DFT-HSE06 run on Ba3Bi2 intermetallic in P-3m1 finished: mean atomic volume = 46.8 Å^3/atom
DFT-PBEsol run on FeRu3Ga12 intermetallic in Amm2, biaxially strained by +3.6% in the (001) plane, cell otherwise fixed finished: lowest Γ-point phonon frequency excluding acoustic modes (imaginary reported as negative) = 59.25 1/cm
DFT-HSE06 run on WAlO4 (tungsten aluminum oxide) in Cmmm, +1.2% (010) biaxial strain finished: lowest Γ-point phonon frequency excluding acoustic modes (imaginary reported as negative) = 176.4 1/cm
BLYP run on ZnO2 in Pa-3 finished: mean atomic volume = 10.5 Å^3/atom
DFT-r2SCAN run on Zn2STe in R3m finished: lowest Γ-point phonon frequency excluding acoustic modes (imaginary reported as negative) = 54.85 1/cm, κl,avg (300 K) = 10.11 W/(m·K), κph(300 K) perpendicular to the c axis = 10.26 W/(m·K), c-axis phonon thermal conductivity κph at T = 300 K = 9.817 W/(m·K), isotropic average of the lattice thermal conductivity tensor at 300 K in the absence of isotopic disorder = 10.56 W/(m·K)
DFT-HSE06 run on Mg3CdO4 (magnesium cadmium oxide) in Pmmm finished: calculated band gap = 3.45 eV
DFT-PBEsol run on In3VSe4 (indium vanadium selenide) in I-43m finished: mean atomic volume = 26.5 Å^3/atom
DFT-PBEsol run on NaSrP (sodium strontium phosphide) in F-43m finished: ΔHf = -0.79 eV atom⁻¹